MACE-MPA-0 (machine-learned potential) run on WHfTe4 (tungsten hafnium telluride), ultrathin sheet, +1% in-plane biaxial strain finished: strain energy Es = 1.546 meV atom⁻¹, avg. in-plane σ2D (tension > 0) = 0.628 N/m
GGA-PBE run on Al2NP in P3m1, (0001) plane strained biaxially by -1.5% finished: strain energy Es = 4.619 meV atom⁻¹, mean biaxial stress (tension positive) = -3.285 GPa
DFT-LDA run on InF3 in Pm-3m, -2% biaxial strain in the (110) plane finished: strain energy Es = 6.968 meV atom⁻¹, mean biaxial stress (tension positive) = -3.305 GPa
GGA-PBEsol run on ordered Sc0.5In0.5N in C2/m, +0.75% [001]/[010] shear strain finished: strain energy Es = 0.231 meV atom⁻¹, shear stress σs = 0.859 GPa
PET-MAD-S 1.6 (machine-learned potential) run on CsCl-type BeNi, (001) plane strained biaxially by +1.6% finished: strain energy Es = 4.252 meV atom⁻¹, mean biaxial stress (tension positive) = 4.825 GPa
EAM (force field) run on Fe2Pt3Ni3 in Pmm2, +0.8% biaxial strain in the (001) plane finished: strain energy Es = 1.214 meV atom⁻¹, mean biaxial stress (tension positive) = 1.971 GPa
rigid-ion Morse (force field) run on ordered Mg0.75Zn0.25O in P4/mmm, uniaxial [001] strain of -2.4% finished: strain energy Es = 4.663 meV atom⁻¹, longitudinal stress in uniaxial tension (+) or compression (−) = -6.890 GPa
GGA-PBEsol run on PtPdSi2 (platinum palladium silicide) in Pmc2_1, (001) plane strained biaxially by +3% (remark: doubtful) finished: strain energy Es = 23.25 meV atom⁻¹